orthorhombic Sc3Ni4Ge4 (Immm) / DFT (r2SCAN) / E_f -0.76 eV per atom
HfTiNb6 (Cmmm) / DFT (r2SCAN) / E_f 0.07 eV per atom
orthorhombic TlUSeS2 (Pmmn) / r2SCAN+rVV10 / E_f -1.17 eV per atom
tetragonal CuAu5Si (P4/mmm) / DFT (r2SCAN) / E_f 0.00 eV per atom
monoclinic Hf3Zn4Ga2 (C2/m) / DFT (r2SCAN) / E_f -0.40 eV per atom
monoclinic Tl2BiScTe4 (P2/m) / r2SCAN+rVV10 / E_f -0.70 eV per atom
orthorhombic Zr3Ti2Zn3 (Immm) / DFT (r2SCAN) / E_f -0.21 eV per atom
orthorhombic Tm3Rh3Ga8 (Immm) / DFT (r2SCAN) / E_f -0.78 eV per atom
triclinic CaPa(PO4)2 (P-1) / DFT (r2SCAN) / E_f -3.10 eV per atom
Rh3Ga2Al2 (R-3m) / DFT (r2SCAN) / E_f -0.83 eV per atom
tetragonal Mn2Pd9Te (P4/mmm) / DFT (r2SCAN) / E_f -0.30 eV per atom
orthorhombic Ba6Au2Al (Immm) / DFT (r2SCAN) / E_f -0.40 eV per atom
FeNi14P (P4/mmm) / DFT (r2SCAN) / E_f -0.07 eV per atom
triclinic Bi3B7O12 (P-1) / DFT (r2SCAN) / E_f -2.12 eV per atom
monoclinic MgHf2Zr3N6 (C2/m) / DFT (r2SCAN) / E_f -1.84 eV per atom
orthorhombic RbCo2O4 (Pmmn) / r2SCAN+U / E_f -1.32 eV per atom